- WCu2Zn [P4/mmm]: PBEsol (remark: doubtful) ⟨v_F⟩ 6.333 10⁵ m/s
- Pd: PBEsol ⟨v_F⟩ 2.966 10⁵ m/s, arithmetic mean of the Voigt and Reuss shear moduli 53.45 GPa, Hill-averaged Young's modulus 147.6 GPa, energy relative to the P63/mmc phase -13.20 meV/atom, ν_H 0.380, polycrystalline longitudinal elastic wave velocity v_l 4.777 km s⁻¹; vs lab value: shear modulus = 43 GPa (polycrystal), Young's modulus = 112 GPa, Poisson's ratio = 0.39 (fcc, 298 K, annealed), longitudinal speed of sound = 4540 m/s, or 4.54 km/s (fcc, 293 K)
- Pd3Cd [Pm-3m]: r²SCAN-L (remark: doubtful) ⟨v_F⟩ 3.167 10⁵ m/s
- HfPo [F-43m]: PBEsol (remark: doubtful) ⟨v_F⟩ 2.402 10⁵ m/s
- La2CoAg [P4/mmm]: r2SCAN (remark: doubtful) ⟨v_F⟩ 3.649 10⁵ m/s
- Ca2In [I4/mmm]: r2SCAN ⟨v_F⟩ 6.008 10⁵ m/s
- Pd3Al [Cmmm]: LDA (remark: doubtful) ⟨v_F⟩ 3.999 10⁵ m/s
- BaSrRhGe [R3m], -3% (0001) biaxial strain: SG4 (remark: doubtful) ⟨v_F⟩ 2.334 10⁵ m/s
- CsPrS2 [R-3m], pressurized to 1 GPa: PBEsol ⟨v_F⟩ 0.464 10⁵ m/s, spin polarization ratio near the Fermi energy 100 %, highest spin magnetic moment among all atomic sites 1.974 μ_B
- AgCu [P4/mmm], +2% [100] uniaxial strain, lateral dimensions fixed: HSE06 (remark: doubtful) ⟨v_F⟩ 15.20 10⁵ m/s
- SbBi3 [Im-3m]: LDA (remark: doubtful) ⟨v_F⟩ 10.32 10⁵ m/s
- Sr2CoGe [R3m]: r2SCAN (remark: doubtful) ⟨v_F⟩ 2.965 10⁵ m/s
- Hf2FeIn [P4/mmm]: SG4 (remark: doubtful) ⟨v_F⟩ 2.326 10⁵ m/s
- TiMnRh2 [P4/mmm]: PBEsol (remark: not the ground state) ⟨v_F⟩ 3.451 10⁵ m/s, highest spin magnetic moment among all atomic sites 3.410 μ_B, magneto-crystalline anisotropy energy per atom (positive values indicate an easy axis) 0.009 meV/atom, magnetocrystalline anisotropy energy density (positive for an easy axis) 0.102 MJ/m³, orbital moment m_orb of the most strongly magnetic element 0.022 μ_B
- ScP [Pm-3m]: WC (remark: doubtful) ⟨v_F⟩ 3.073 10⁵ m/s
- SeTe [C2/m]: rev-vdW-DF2 (remark: doubtful) ⟨v_F⟩ 7.248 10⁵ m/s